Simulation summary

At the transition-state theory on ωB97M-V//r2SCAN+rVV10 level, the reaction MoO2Br* + H2 → MoHO2* + HBr on amorphous HfO2 with 6.7 OH per square nanometre, following O-H* + MoO2Br2 → O-MoO2Br* + HBr (1.19 nm² cell, gas at 10 Pa) (remark: not checked against measurements; one patch of a glass that a learned potential made) shows an Ea(from adsorbed state, 250 °C) in the Arrhenius rate law of 1.42 eV, a log k (base 10, k in s⁻¹) for the surface reaction from the adsorbed state at 250 °C of -3.5, a log kb (base 10, backward reaction, s⁻¹) at 250 °C of 11.6 and a decadic logarithm of the reaction probability per incident molecule at 250 °C of -16.0.